Calculations on an Al atom (bonded to 4 O at 1.86 to 2.08 Å; 1.6 Å from the defect's centre; 4.1 Å into the amorphous Al2O3 from the interface at the Ga face (0001) of Al0.25Ga0.75N) at an O vacancy (charge 0; 3.6 Å into the amorphous Al2O3 from the interface at the Ga face (0001) of Al0.25Ga0.75N) in a stack of Al2O3/Al0.25Ga0.75N(0001) stack with DFT-HSE06 (remark: one small model of the interface; the glass has partly ordered) yield an IAO partial charge on Al in the ground state of 0.87 e. With DFT-HSE06, we obtain for an Al atom (bonded to 3 O at 1.78 to 1.80 Å and 1 Al at 2.70 Å; 1.5 Å from the defect's centre; 5.6 Å into the amorphous Al2O3 from the interface) at an O vacancy (charge 0; 4.2 Å into the amorphous Al2O3 from the interface) in a stack of amorphous Al2O3 capped with amorphous HfO2 (remark: one small model of the interface) an IAO partial charge on Al in the ground state of 0.92 e.